First-principles data

1. a Si vacancy with added 3 H near the interface of Si4O5N2 on Si(001), 1.0 Å into the Si from interface 1: HISS (remark: one site in one model; one charge is only metastable; the same calculation in HSE06 missed its lab check) transition level above valence band of Si (+2/+1) -0.90 eV